r2SCAN gives the (130) surface of Cd2ZnSe2S (Imm2) a surface energy of 0.5 J/m2.
r2SCAN gives the (10-10) surface of intermetallic Hf<sub>2</sub>Sn (P6<sub>3</sub>/mmc) a surface energy of 1.7 J/m2.
r2SCAN predicts that the (102) surface of intermetallic InAlBi<sub>2</sub> (I-42d) has a surface energy of 0.4 J/m2.
r2SCAN predicts that the (010) surface of silver bismuth tungstate (AgBiW<sub>2</sub>O<sub>8</sub>) (C2/m) has a surface energy of 0.3 J/m2.
r2SCAN+rVV10 predicts that the (100) surface of titanium tin oxide (Ti<sub>2</sub>SnO<sub>6</sub>) (P4<sub>2</sub>/mnm) has a surface energy of 1.3 J/m2.
r2SCAN predicts that the (001) surface of SmNiSb2 (P4/nmm) (no spin) has a surface energy of 0.8 J/m2.
r2SCAN gives the (01-18) surface of hafnium zirconium nitride (Hf<sub>2</sub>ZrN<sub>2</sub>) (R-3m) a surface energy of 2.1 J/m2.
r2SCAN+rVV10 predicts that the (10-1) surface of lanthanum copper oxide (La<sub>4</sub>Cu<sub>2</sub>O) (C2/m) has a surface energy of 1.0 J/m2.
r2SCAN gives the (301) surface of CuCdAlTe3 (C2221) a surface energy of 0.4 J/m2.
r2SCAN predicts that the (11-23) surface of YMg2Cr3S8 (R-3m) (remark: may be polar) has a surface energy of 0.8 J/m2.
PBEsol gives the (100) surface of Ag2SiS3 (P21/c) (remark: perhaps lowered by a distortion) a surface energy of 0.3 J/m2.
r2SCAN gives the (213) surface of pentaniobium trisilicide (Nb<sub>5</sub>Si<sub>3</sub>) (I4/mcm) a surface energy of 2.4 J/m2.
r2SCAN predicts that the (10-1) surface of Hf3ZrO8 (P2) has a surface energy of 1.8 J/m2.
r2SCAN+rVV10 predicts that the (0001) surface of neodymium protactinium oxide (NdPa<sub>2</sub>O<sub>6</sub>) (P-3m1) has a surface energy of 1.3 J/m2.
r2SCAN gives the (150) surface of HoCoSi2 (Cmcm) (no spin) a surface energy of 1.6 J/m2.
r2SCAN predicts that the (100) surface of Dy2O2(CO3) (Cmcm) has a surface energy of 0.8 J/m2.
r2SCAN+rVV10 gives the (101) surface of Ag2SiTe2Se (Cmc21) a surface energy of 0.3 J/m2.
r2SCAN+rVV10 predicts that the (100) surface of CaSbO<sub>2</sub>Cl (P2<sub>1</sub>/m) has a surface energy of 0.4 J/m2.
r2SCAN predicts that the (10-1) surface of Ti<sub>9</sub>GeO<sub>20</sub> (C2/m) has a surface energy of 0.6 J/m2.
r2SCAN predicts that the (112) surface of gadolinium palladium oxide (GdPd<sub>2</sub>O<sub>4</sub>) (I4<sub>1</sub>/a) has a surface energy of 1.6 J/m2.
r2SCAN gives the (110) surface of tantalum rhenium boride (Ta<sub>2</sub>ReB<sub>2</sub>) (P4/mbm) a surface energy of 3.5 J/m2.
r2SCAN gives the (111) surface of palladium zinc phosphide (Pd<sub>5</sub>ZnP) (P4/mmm) a surface energy of 1.5 J/m2.
r2SCAN gives the (001) surface of silver mercury aluminum selenide (AgHg<sub>2</sub>AlSe<sub>4</sub>) (I-42m) a surface energy of 0.1 J/m2.
r2SCAN+U+rVV10 predicts that the (310) surface of Nd4Cu2O7 (C2/m) has a surface energy of 1.1 J/m2.